Within SCAN, a sheet of SnPb3TeSSe2 (remark: doubtful: it includes the strain energy of another functional's geometry) is found to have an energy of mixing from SnPb3S2Se2 and SnPb3Te2Se2 as such sheets of -3.445 meV/atom.